First-principles data

| Compound | Case | Method | Remark | Result |
|---|---|---|---|---|
| a-InGaZnO (In:Ga:Zn = 3:2:1) | Zn atom (bonded to 5 O; to 4 O without the defect; 2.27 Å from the defect) at interstitial H (charge +1; as a hydroxyl; nearest metals Zn at 2.3 Å, Ga at 2.4 Å, In at 2.6 Å, Ga at 3.0 Å and In at 3.0 Å) | r2SCAN | such values missed their lab check; a learned potential made the glass | ⁶⁷Zn quadrupole coupling C_Q (eQV_zz/h) -11.7 MHz; EFG asymmetry parameter η 0.31 |
| 4H-carborundum | Mg-Ti pair (Mg_Si–Ti_Si), ground-state structure at each charge state q | HSE06 | the spin is unsure; not checked against measurements | defect level E(0/-1) − Ev, hydrostatic strain with ΔV/V₀ = -1.5% 0.656 eV; defect level E(0/-1) − Ev, hydrostatic strain with ΔV/V₀ = +1.5% 0.650 eV; thermodynamic transition level ε(0/-1) relative to the valence band maximum under -2% biaxial strain in the (001) plane 0.596 eV; thermodynamic transition level ε(0/-1) relative to the valence band maximum under +2% biaxial strain in the (001) plane 0.622 eV; (0/-1) charge transition level above the VBM at -1% strain under uniaxial stress along [100], most favorable defect orientation 0.569 eV; (0/-1) charge transition level above the VBM at +1% strain under uniaxial stress along [100], most favorable defect orientation 0.618 eV |